Compound, Space group, Case, Method, Remark, Result
β-N4Si3, -, "B(Si)–Ti(Si) pair, charge -1, atom: Ti with 5 N at 1.85 to 2.77 Å, part of the defect", PBEsol ΔSCF on r2SCAN geometries, "such values missed their lab check, which had only other elements", Ti 2p core-level shift with respect to Ti_Si in the 0 charge state -0.59 eV
"hydroxylated monoclinic ZrO2(001), with 7.5 bridging OH per nm²", -, "etch step *Zr + *OH + HF(g) + H2O(g) → *Zr-F + H2O(g) + H2O(g) (HF turning OH into H2O, with H2O as the proton's relay), 1.07 nm² cell", r2SCAN+rVV10, not checked against measurements; a better way to the gas may need less; the barrier may be largely the molecule's release from another site, "max(E_later − E_earlier) over all pairs of states on the reaction pathway, desorption included 1.82 eV"
antiparallel bilayer of GaSe-type AlSe on GaSe midway between AbbA BaaB and AbbA CbbC stacking, -, "sites labeled bottom to top, uppercase for anions and lowercase for cations, strained to the same lattice parameter", r2SCAN+rVV10, not checked against measurements, energy vs. the AbbA BaaB stacking 13.65 meV per unit cell; vertical distance between the nearest atomic planes of adjacent layers 3.459 angstrom; electrostatic potential of the top vacuum region relative to the bottom one 30.6 mV
isolated Mg adatom on Hf(0001), -, -, transition-state theory on r2SCAN+rVV10 with PBEsol's prefactor, "this method missed its lab check on barriers; the slab's magnetism may be an artefact; only a scale, as the barrier is under 3 kT", adatom hop rate per path along the easy diffusion direction at 400 °C 2.1e+11 s⁻¹
2H-AlN, -, "Sc(Al)–Y(Al) pair, most stable configuration of each charge state", HSEsol, not checked against measurements, "relaxation volume in charge state 0 18.6 Å3; dE_f/dε for biaxial strain in the (001) plane, tension positive, q = 0 -491 meV/%; strain derivative of the defect formation energy for uniaxial stress along [100] (tensile strain positive), charge state 0, minimum over defect orientations -177 meV/%; dE_f/dε for uniaxial stress ∥ [100] (ε > 0 in tension, q = 0, max. over orientations) -171 meV/%"
AlAs8Ga7, F-43m, "P(As), ordered alloy, 16e site, 1 Al + 3 Ga neighbours at a mean 2.45 Å, most favourable growth conditions, Δμ_P = -1.15 eV and Δμ_As = -0.9 eV relative to the elements", r2SCAN with HSE06 band edges, not checked against measurements, defect formation energy at the valence band maximum (q = 0) 0.12 eV; formation energy with the Fermi level at midgap 0.12 eV
MgO, Fm-3m, "F(O)–H(i) pair, charge +1, spin 1/2, about C3v symmetry, nucleus: O with 1 H at 1.92 Å and 6 Mg at 2.08 to 2.16 Å, 1.92 Å from the atom with the most spin, mean of 3 alike", HSE06, this charge is never the stable one, "isotropic ¹⁷O hyperfine constant A_iso -78.0 MHz; axial component of the ¹⁷O hyperfine tensor, (A∥ − A_iso)/2 -22.0 MHz; quadrupolar coupling constant χ of oxygen-17 -0.99 MHz; quadrupole asymmetry parameter 0.37; ∫(ρ↑ − ρ↓) dV over the atom's Voronoi cell 0.130 electrons; atomic s spin population ρ_s (PAW sphere) 0.010 electrons"
wurtzite ZnO, P63mc, "Pb on Zn's site, in its lowest form at each charge", DD-r2SCAN, not checked against measurements, "donor level (0/+) above E_v 1.88 eV; dε(+1/0)/dP, referenced to the VBM -1 meV/GPa; linear pressure coefficient of E_CBM − ε(+1/0) 16 meV/GPa"
"hydroxylated monoclinic HfO2(-111), with 2.3 terminal OH and 2.3 bridging OH per nm²", -, "those unreacted O-H bonds that were held in place (3 per cell) around the step Mo(CO)6 → Mo(CO)5* + CO, 1.3 nm² cell", finite-field PBEsol, not checked against measurements; each bond is taken as a local mode, "pre-reaction IR intensity summed over their stretching modes, with the field perpendicular to the surface 94 km/mol"
"Cl-Si(100) surface (2×1, 1 Cl on each dimer atom)", -, "etch step (*Si)SiCl3 + H2O(g) → *SiH + SiCl3(OH)(g) (H2O breaking the last Si-Si back bond; once the site has reacted with 2 Cl2), 1.18 nm² surface cell", rev-vdW-DF2//r2SCAN+rVV10, r2SCAN+rVV10 missed its lab check on barriers; includes the strain of a crowded layer; the saddle covers only part of the step; the saddle may be that of another motion, "barrier height ΔE‡ above the adsorbed pre-reaction complex 0.52 eV; energy of the transition state with respect to the infinitely separated reactants 0.36 eV; max(E_later − E_earlier) over all pairs of states on the reaction pathway, desorption included 0.52 eV"
N6Ta5, P63/mcm, "vanadium-for-Ta substitution, most favorable crystallographically distinct site", optB86b-vdW on r2SCAN geometries, not checked against measurements, "V impurity formation energy, referenced to bulk V and bulk Ta -0.22 eV"
In dangling bond (back-bonded to two As and one O) near the Al2O3/In-terminated InAs(001) interface, -, "0.7 Å into the InAs from interface 2, the lower cation-terminated (001) face of InAs against Al2O3, total charge 0, reaction: among the atoms of In• + HF, a step that breaks In-As and F-H and forms In-O, In-H and Al-F", HSE06, one path at one site in one model; not checked against measurements, energy of the initial state with respect to the neutral dangling bond plus free HF 1.05 eV
"H-covered, 2×2-reconstructed GaP(001) surface", -, "neutral Mg atom on Ga's site, dimers with one H each, 1.18 nm² simulation cell", r2SCAN+rVV10, this method missed its lab check, segregation energy from the tenth atomic layer to the second atomic layer (negative if favourable) -0.50 eV; segregation energy from the tenth atomic layer to the fourth atomic layer (negative if favourable) -0.40 eV; segregation energy from the tenth atomic layer to the sixth atomic layer (negative if favourable) 0.01 eV; segregation energy from the tenth atomic layer to the eighth atomic layer (negative if favourable) -0.06 eV
cubic Y2O3, Ia-3, "N on O's site next to a vacancy of O, charge +2, spin 1/2, about C1 symmetry, nucleus: N with 4 Y at 2.21 to 2.89 Å, part of the defect and with the most spin", r2SCAN on HSE06 geometries, in a test radical the isotropic part was over 25% off the all-electron value, a_iso(¹⁴N) 39.0 MHz; nitrogen-14 anisotropic hyperfine parameter (A∥ − a)/2 36.2 MHz
wurtzite GaN, -, "Mn(Ga), charge +1, spin 3/2, about Cs symmetry, nucleus: Ga with 4 N at 1.93 to 1.95 Å, 3.23 Å from the atom with the most spin, mean of 2 alike", DD-PBE0 on HSE06 geometries, the isotropic part lacks core polarization, "isotropic hyperfine parameter a(⁶⁹Ga) 21.1 MHz; b(⁶⁹Ga) (axial hf term, A∥ = a + 2b) 1.75 MHz"
the reactant complex of the gas-phase abstraction VCl4 + SiCl3 → VCl3 + SiCl4, -, triplet, PBE0-D3(BJ)//ωB97X-D3(BJ), not checked against measurements, 298 K enthalpy referenced to the isolated reactants -11.4 kJ/mol
reaction Rh(C2H4)2(Cp)* → Rh(C2H4)2* + (Cp)* on Rh(111) precovered with 10.2 O per nm², -, surface cell area 1.57 nm², harmonic transition-state theory on r2SCAN+rVV10//rev-vdW-DF2, "the same calculation in rev-vdW-DF2 missed its lab check on clean surfaces' barriers; includes a transfer of charge that depends on the cell, and is probably overstated; the barrier may be too high, as the path starts above the reactants' lowest state; DFT didn't follow the whole path; the slab's lower magnetic state isn't used; may be too fast, as any rise to the separated fragments isn't counted", log10(k_f/s⁻¹) at 200 °C -1.3; log10(k_f/s⁻¹) at 300 °C 1.2; log10(k_f/s⁻¹) at 400 °C 2.9
N(CH3)2 transfer from adsorbed AlH2(N(CH3)2) to the Al-terminated Ni2Al3(10-11) surface (leaving adsorbed AlH2), -, -, harmonic transition-state theory on r2SCAN+rVV10//rev-vdW-DF2, "the same calculation in rev-vdW-DF2 missed its lab check on barriers; only an estimate, as no saddle converged", log10(k_f/s⁻¹) at 200 °C 6.2; log10(k_f/s⁻¹) at 300 °C 7.4; log10(k_f/s⁻¹) at 400 °C 8.2; log10 of the backward rate constant in site⁻¹ s⁻¹ at 300 °C and unit coverages 7.7; base-10 logarithm of the reactive sticking coefficient at 300 °C 0.0
c(4×4)β reconstruction of clean AlAs(001), -, "reaction SiH4(g) → SiH3* + H* (dissociative adsorption) at the two atoms of one dimer (bare As and bare As), mid-block dimer, 1.28 nm² cell", rev-vdW-DF2//r2SCAN+rVV10, not checked against measurements; other bonds change too, reaction energy relative to the separated reactants 0.70 eV
amorphous InGaZnO4 generated with a cooling rate of 3 K/ps, -, "Ga atom (bonded to 5 O; 1.63 Å from the defect) at an O vacancy (charge +2; the missing O was bonded to 3 Ga; nearest metals Ga at 1.6 Å, Ga at 2.1 Å, Ga at 2.7 Å, Ga at 2.7 Å and In at 3.2 Å)", r2SCAN, such values missed their lab check; a learned potential made the glass; includes a lasting rearrangement of the glass, ⁷¹Ga quadrupole coupling C_Q (eQV_zz/h) -10.6 MHz; η (EFG) 0.61
reaction Ru(acac)2(CO)2* + O* → Ru(acac)2(CO)* + CO2* on Ru(0001) precovered with 7.5 O per nm², -, "1.59 nm² cell, acac: acetylacetonate", harmonic transition-state theory on rev-vdW-DF2, "this method missed its lab check on clean surfaces' barriers; only an estimate, as no saddle converged; may be too fast, as any rise to the separated fragments isn't counted", log10 of the forward reaction rate per site in s⁻¹ at unit coverages and 200 °C -6.2; log10 of the forward reaction rate per site in s⁻¹ at unit coverages and 300 °C -2.9; log10 of the forward reaction rate per site in s⁻¹ at unit coverages and 400 °C -0.5
clean anatase TiO2(001), -, "etch step (*Cl)2(*O)TiCl2 → the surface without it + TiCl4(g) (TiCl4 leaving; once the site has reacted with 4 HCl), 1.28 nm² surface cell", ωB97M-V//r2SCAN+rVV10, "not checked against measurements; it's only for a move to another site; the saddle may be that of another motion; the surface is metastable, as it has a lower form", "reaction barrier 1.26 eV; E_a,rev (from the adsorbed products) 0.16 eV"
one H trapped in an O vacancy in amorphous SnO2, -, "mean across sites, E_F at CBM, reservoirs ½O2 and ½H2", HSE06, a learned potential made the glass; not checked against measurements, E_f (q = +1) 2.45 eV
a-InGaZnO (In:Ga:Zn = 10:1:1), -, "O atom (bonded to 2 In and 1 Ga; 2.96 Å from the defect) at an O vacancy holding two H (charge 0; as two H on metals; the missing O was bonded to 2 In and 1 Ga; nearest metals In at 1.8 Å, In at 2.1 Å, Ga at 2.9 Å, In at 3.2 Å and In at 3.5 Å)", r2SCAN, not checked against measurements; a learned potential made the glass; with the core hole its sign may differ, initial-state O 1s core-level shift (CLS) from the mean O binding energy in the defect-free film -0.07 eV; initial-state chemical shift of the O 1s XPS binding energy from the same atom's defect-free value -0.12 eV